DFT results

| Crystal | Symmetry | Theory | Result |
|---|---|---|---|
| Cl6RbTc | #166 | r2SCAN+rVV10 | magnitude of C_Q(Tc) 16.2 MHz; highest ν_NQR(Tc) 2.70 MHz; V_zz at the Cl nucleus 13.6 ×10²¹ V/m²; Cl quadrupolar asymmetry parameter η_Q 0.34; magnitude of C_Q(Cl) 26.8 MHz; highest ν_NQR(Cl) 13.6 MHz |
| BaRhSi2 | #63 | r2SCAN meta-GGA | plasma frequency ω_p 4.10 eV; √⟨v_F²⟩ 6.27 ×10⁵ m/s; electrical resistivity times electron MFP 19.5 ×10⁻¹⁶ Ω m²; minimum plasma frequency 2.52 eV; ω_p,max 5.34 eV; resistivity scaling figure of merit ρλ for the best axis 12.1 ×10⁻¹⁶ Ω m² |
| Ba2V2Te2O11 | P21/m | r2SCAN+SOC | hole-band spin splitting 0.00 meV; valence-band linear Rashba/Dresselhaus spin-splitting coefficient 0.00 eV Å; conduction band spin-splitting energy 0.00 meV; linear spin-splitting coefficient of the conduction band 0.00 eV Å |
| Cl3NP2Sr6 | #12 | r2SCAN+rVV10 | 3p-projected electron count per P site in the occupied bands 5.0; occupied P 3p band center relative to the valence band maximum -0.60 eV; 2p-projected electron count per N site in the occupied bands 4.9; occupied N 2p band center relative to the valence band maximum -0.61 eV; 3p-projected electron count per Cl site in the occupied bands 5.8; occupied Cl 3p band center relative to the valence band maximum -5.02 eV |
| RhRuTe4 | #14 | r2SCAN meta-GGA | unscreened Drude plasma energy 2.66 eV; minimum unscreened ħω_p over polarizations 2.31 eV; lowest plasmon energy 6.01 eV; opaque-surface solar absorptance α_sol 55 %; fraction of daylight transmitted by a 10-nm-thick film 20 %; width of the photon-energy range with hyperbolic dispersion 0.00 eV |
| ClIMn | #14 | r2SCAN+U+rVV10 | effective mass of holes in the c direction 1.4 mₑ; m_h* (∥ b) 2.6 mₑ |
| CoGe2Mg2Ru | #72 | r2SCAN meta-GGA | resistivity–mean free path product along the worst axis 163 ×10⁻¹⁶ Ω m² |
| Au4La3Sr | #123 | r2SCAN meta-GGA | density of electronic states at ε_F 0.78 per eV per atom |
| B2MnRu5Sc2 | #127 | r2SCAN meta-GGA | average Bader volume of Sc 9.6 Å^3; average Bader volume of Mn 10.9 Å^3; average Bader volume of Ru 16.9 Å^3; average Bader volume of B 7.8 Å^3 |
| Zr2Al | I4/mcm | r2SCAN meta-GGA | V_zz at the Zr nucleus 9.06 ×10²¹ V/m²; Zr quadrupolar asymmetry parameter η_Q 0.15; magnitude of C_Q(Zr) 38.6 MHz; highest ν_NQR(Zr) 11.5 MHz; V_zz at the Al nucleus 1.52 ×10²¹ V/m²; Al quadrupolar asymmetry parameter η_Q 0.00 |
| F6NiPbRb2 | #225 | HSE06 hybrid DFT | largest unsigned sphere-projected magnetic moment among nickel sites 1.75 μ_B |
| CaPZn | #12 | r2SCAN meta-GGA | enthalpy of formation -0.90 eV per atom |